## AsPSc2 (space group P4/mmm), neutral arsenic-on-phosphorus antisite (As_P), 32-atom cell
hybrid DFT (HSE06) results
electronic density of states near the Fermi level (within about 0.4 eV): 0.077 states/eV per atom